First-principles data

CuLa3O6 [P2/m] by derived from AMSET without the carriers' screening of phonons (r2SCAN's bands fitted to HSE06's, with spin-orbit coupling), and from the phonons' Boltzmann equation (r2SCAN+U) => zT_max (n-type, 300 K, calculated κ_lat) 0.0133
ordered GeSe0.75S0.25 [P-1] by derived from AMSET without the carriers' screening of phonons (r2SCAN's bands fitted to HSE06's, with spin-orbit coupling), and from the phonons' Boltzmann equation (r2SCAN+rVV10) => zT_max (n-type, 300 K, calculated κ_lat) 0.244
arsenopyrite-type AsFeTe by derived from AMSET without the carriers' screening of phonons (r2SCAN's bands fitted to HSE06's, with spin-orbit coupling), and from the phonons' Boltzmann equation (r2SCAN+rVV10) => zT_max (n-type, 300 K, calculated κ_lat) 0.079
ordered CdSe0.5S0.5 [P3m1] by derived from AMSET without the carriers' screening of phonons (r2SCAN's bands fitted to HSE06's, with spin-orbit coupling), and from the phonons' Boltzmann equation (r2SCAN+rVV10) => zT_max (n-type, 300 K, calculated κ_lat) 0.011
ordered CdTe0.25Se0.75 [Pmm2] by derived from AMSET without the carriers' screening of phonons (r2SCAN's bands fitted to HSE06's, with spin-orbit coupling), and from the phonons' Boltzmann equation (r2SCAN+rVV10) => zT_max (n-type, 300 K, calculated κ_lat) 0.0212
defect chalcopyrite Ga2HgTe4 by derived from AMSET without the carriers' screening of phonons (r2SCAN's bands fitted to HSE06's, with spin-orbit coupling), and from the phonons' Boltzmann equation (r2SCAN+rVV10) => zT_max (n-type, 300 K, calculated κ_lat) 0.171
In4Se3S [Cm], temperature: 300 by derived from AMSET without the carriers' screening of phonons (r2SCAN's bands fitted to HSE06's, with spin-orbit coupling), and from the phonons' Boltzmann equation (r2SCAN+rVV10) => zT_max (n-type, 300 K, calculated κ_lat) 0.015
As3BiCd2Si2 [C2] by derived from AMSET without the carriers' screening of phonons (r2SCAN's bands fitted to HSE06's, with spin-orbit coupling), and from the phonons' Boltzmann equation (r2SCAN) => zT_max (n-type, 300 K, calculated κ_lat) 0.0645
MgRb2Te2 [Ibam] by derived from AMSET without the carriers' screening of phonons (r2SCAN's bands fitted to HSE06's, with spin-orbit coupling), and from the phonons' Boltzmann equation (r2SCAN+rVV10) => zT_max (n-type, 300 K, calculated κ_lat) 0.0451
GeSe2 [I-42d] by derived from AMSET without the carriers' screening of phonons (r2SCAN's bands fitted to HSE06's, with spin-orbit coupling), and from the phonons' Boltzmann equation (r2SCAN) => zT_max (n-type, 300 K, calculated κ_lat) 0.0453
Ag2CdSiTe4 [I-42m] by derived from AMSET without the carriers' screening of phonons (r2SCAN's bands fitted to HSE06's, with spin-orbit coupling), and from the phonons' Boltzmann equation (r2SCAN+rVV10) => zT_max (n-type, 300 K, calculated κ_lat) 0.163
Bi3InS6 [R3m] by derived from AMSET without the carriers' screening of phonons (r2SCAN's bands fitted to HSE06's, with spin-orbit coupling), and from the phonons' Boltzmann equation (r2SCAN+rVV10) => zT_max (n-type, 300 K, calculated κ_lat) 0.053